DFT (r2SCAN) gives Na on Al's site in InAlP2 in P-4m2 (remark: this charge state isn't settled) a Bader charge on Na for defect charge state q = +4 of 0.80 e and a Bader charge on Na for defect charge state q = -2 of 0.79 e.

DFT (r2SCAN) gives a Zn atom (neighbours O at 1.92, 1.96 and 1.97 Å; H at 1.73 Å; nearest metal Zn at 2.86 Å; 1.73 Å from the defect) at interstitial H (charge -1; as H on metal; nearest metals Zn at 1.7 Å, In at 1.9 Å, Zn at 2.9 Å, Zn at 3.3 Å and Zn at 3.4 Å) in amorphous In-Zn-O with In:Zn = 1:1 (remark: such values missed their lab check; a learned potential made the glass; usually not the lowest form at this charge; includes a lasting rearrangement of the glass) a zinc-67 quadrupolar coupling C_Q of 14.1 MHz and a ηQ of 0.82.

DFT (r2SCAN) predicts that NbN in Fm-3m (under a constant hydrostatic tension of 2 GPa, in tension along [111], other stresses relaxed, stress and strain counted from the hydrostatic state) (remark: in r2SCAN the structure is unstable, or nearly so, even before it's strained) has a σ_true (tension, ε = 60%) of 95.6 GPa.

optB86b-vdW on r²SCAN geometries gives Li diffusing by the vacancy mechanism in AlTa2C in P63/mmc (on Al's site, paired with a vacancy of Al) (remark: not checked against measurements) a solute–vacancy binding energy (positive = attractive) of -0.14 eV.